Simulation summary

wurtzite gallium nitride (P6_3mc, hexagonal), chromium incorporated on the gallium sublattice, spin state with total moment 3 μB for defect charge 0 and 4 μB for defect charge -1
functional: HISS
remark: from an extrapolated curve; such barriers missed their lab check, and real ones can be far lower
classical capture barrier from the configuration-coordinate curves (hole capture at charge -1): 1.53 eV

monoclinic hafnium oxide, nickel incorporated on the hafnium sublattice, spin state with total moment 2 μB for defect charge 0 and 1 μB for defect charge -1
functional: HISS
remark: the spin is unsure; a lower electronic state was found; the host also self-traps holes; from an extrapolated curve; such barriers missed their lab check, and real ones can be far lower
classical capture barrier from the configuration-coordinate curves (hole capture at charge -1): 0.00 eV

α-quartz silica, osmium incorporated on the silicon sublattice, spin state with total moment 1 μB for defect charge +1 and 0 μB for defect charge 0
functional: HISS
remark: the spin is unsure; from an extrapolated curve; such barriers missed their lab check, and real ones can be far lower
classical capture barrier from the configuration-coordinate curves (hole capture at charge 0): 1.48 eV

beta-silicon nitride, magnesium incorporated on the silicon sublattice paired with a vacant nitrogen site, on N bonded to 3 Si at 1.73 Å on average, magnetization 1 μB per cell at charge 0 and 0 μB per cell at charge -1
functional: HSE06
remark: one charge is never the lowest (negative U); the carrier changes its orbital on the way; such barriers missed their lab check, and real ones can be far lower
classical capture barrier from the configuration-coordinate curves (electron capture at charge 0): 1.85 eV

4H-silicon carbide, gold incorporated on the silicon sublattice, Si(h) site, total magnetization 3 μ_B (q = 0) and 2 μ_B (q = -1)
functional: DD-r2SCAN
remark: from an extrapolated curve; such barriers missed their lab check, and real ones can be far lower
classical capture barrier from the configuration-coordinate curves (electron capture at charge 0): 2.04 eV

c-silicon, substitutional rhenium dopant, spin state with total moment 2 μB for defect charge +1 and 1 μB for defect charge 0
functional: HSE06
remark: such barriers missed their lab check, and real ones can be far lower
classical capture barrier from the configuration-coordinate curves (hole capture at charge 0): 0.00 eV
Marcus capture barrier (hole capture at charge 0): 0.00 eV

beta-gallium oxide (C2/m, monoclinic), vacant oxygen site, O site in a shell of 3 Ga, mean radius 1.91 Å, charge states +2 and +1 with net moments of 0 μB and 1 μB respectively, the +2 state being metastable
functional: r2SCAN
remark: one charge is never the lowest (negative U); one vibration describes it poorly; the host also self-traps holes; such barriers missed their lab check, and real ones can be far lower
classical capture barrier from the configuration-coordinate curves (hole capture at charge +1): 0.07 eV

m-zirconia, tellurium incorporated on the oxygen sublattice, O site in a shell of 3 Zr, mean radius 2.09 Å, charge states +3 and +2 with net moments of 1 μB and 0 μB respectively, the +3 state being metastable
functional: HSE06
remark: it has rearranged away from the named sites; one charge is never the lowest (negative U); the host also self-traps holes; such barriers missed their lab check, and real ones can be far lower
classical capture barrier from the configuration-coordinate curves (hole capture at charge +2): 0.41 eV
Marcus capture barrier (hole capture at charge +2): 0.29 eV